Calculated properties

Within PET-MAD-S 1.6 (machine-learned potential), C40 chromium disilicide (-2.4% [0001] uniaxial strain) is found to have a lowest optical-branch frequency at the BZ center (negative for an imaginary mode) of 199.7 cm^-1.
TaAl (P4/mmm, tetragonal) was studied in SevenNet-l3i5 (machine-learned potential), where its lowest optical-branch frequency at the BZ center (negative for an imaginary mode) equals 235.3 cm^-1.
Within DFT-PBEsol, NaSrHg₂ (Fm3̄m, cubic) is found to have a lowest optical-branch frequency at the BZ center (negative for an imaginary mode) of 45.03 cm^-1.
Within MACE-MPA-0 (machine-learned potential), rhenium trioxide (P6₃22, hexagonal) ((0001) biaxial strain, ε = -1.5%) is found to have a lowest optical-branch frequency at the BZ center (negative for an imaginary mode) of 185.3 cm^-1.
Within SevenNet-l3i5+D3(BJ) (machine-learned potential), Mg2SnTiO6 (Pmm2) is found to have a lowest optical-branch frequency at the BZ center (negative for an imaginary mode) of -121.0 cm^-1.
Within PET-MAD-S 1.6 (machine-learned potential), zinc germanium nitride (R3m, rhombohedral) (+1.6% (0001) biaxial strain, out-of-plane dimension fixed) is found to have a lowest optical-branch frequency at the BZ center (negative for an imaginary mode) of 133.5 cm^-1.
AlB₂PAs₂ (P3m1, trigonal) was studied in MACE-MPA-0 (machine-learned potential), where its lowest optical-branch frequency at the BZ center (negative for an imaginary mode) equals 94.07 cm^-1.
wurtzite zinc(II) oxide (P6₃mc, hexagonal) ((0001) biaxial strain, ε = -2.4%) was studied in DFT-PBEsol, where its lowest optical-branch frequency at the BZ center (negative for an imaginary mode) equals 82.25 cm^-1.
Within PBE+D3(BJ), In₄P₂AsSb (P4̄m2, tetragonal) is found to have a lowest optical-branch frequency at the BZ center (negative for an imaginary mode) of 50.16 cm^-1.
cubic Ag2O (Pn-3m) (+1.6% biaxial strain in the (001) plane) was studied in MACE-MPA-0+D3(BJ) (machine-learned potential), where its lowest optical-branch frequency at the BZ center (negative for an imaginary mode) equals 23.17 cm^-1.
Within DFT-PBE, Sc2InGaO6 (P-3m1) is found to have a lowest optical-branch frequency at the BZ center (negative for an imaginary mode) of 61.69 cm^-1, a mean high-frequency relative permittivity of 4.795 and a long-wavelength refractive index n∞ averaged over polarisation directions of 2.190.
Within WC, Li₂PbO₂ (C2/c, monoclinic) is found to have a lowest optical-branch frequency at the BZ center (negative for an imaginary mode) of -147.1 cm^-1.
Within SevenNet-0 (machine-learned potential), HgBe₃S₄ (Cm, monoclinic) is found to have a lowest optical-branch frequency at the BZ center (negative for an imaginary mode) of 48.96 cm^-1.
cubic tin monophosphide (+3% [001] uniaxial strain) was studied in PBE+D3(BJ), where its lowest optical-branch frequency at the BZ center (negative for an imaginary mode) equals -55.56 cm^-1.
Within DFT-PBE, AuAlO₂ (R3̄m, rhombohedral) is found to have a lowest optical-branch frequency at the BZ center (negative for an imaginary mode) of 119.5 cm^-1, a mean high-frequency relative permittivity of 8.222 and a long-wavelength refractive index n∞ averaged over polarisation directions of 2.867.
Cu₂AuAl (Fm3̄m, cubic) (at a pressure of 2.5 GPa) was studied in DFT-PBEsol, where its lowest optical-branch frequency at the BZ center (negative for an imaginary mode) equals 161.9 cm^-1.
Within MACE-MPA-0+D3(BJ) (machine-learned potential), hexagonal-diamond germanium (P6₃/mmc, hexagonal) is found to have a lowest optical-branch frequency at the BZ center (negative for an imaginary mode) of 73.49 cm^-1.
Within MACE-MPA-0 (machine-learned potential), PbZnSSe (R3m, rhombohedral) is found to have a lowest optical-branch frequency at the BZ center (negative for an imaginary mode) of 27.50 cm^-1.
stannic oxide (P4₂/nmc, tetragonal) was studied in r²SCAN+SOC, where its lowest optical-branch frequency at the BZ center (negative for an imaginary mode) equals -51.35 cm^-1.
In₂AlSbAs₂ (I4̄m2, tetragonal) was studied in DFT-PBE, where its lowest optical-branch frequency at the BZ center (negative for an imaginary mode) equals 40.91 cm^-1.
ordered InSb₀.₂₅As₀.₇₅ (P4̄3m, cubic) ((001) biaxial strain, ε = +3%) was studied in DFT-PBEsol, where its lowest optical-branch frequency at the BZ center (negative for an imaginary mode) equals 45.49 cm^-1.
Al₄PAs₂Sb (R3m, rhombohedral) (+1% [0001] uniaxial strain) was studied in DFT-PBEsol, where its lowest optical-branch frequency at the BZ center (negative for an imaginary mode) equals 47.86 cm^-1.
Within PBE+D3(BJ), antimony tritelluride (R3̄m, rhombohedral) (at a pressure of 3 GPa) is found to have a lowest optical-branch frequency at the BZ center (negative for an imaginary mode) of 59.45 cm^-1.
Ga₄AlP₂Sb₃ (R3m, rhombohedral) was studied in PET-OMat-S (machine-learned potential), where its lowest optical-branch frequency at the BZ center (negative for an imaginary mode) equals 34.75 cm^-1.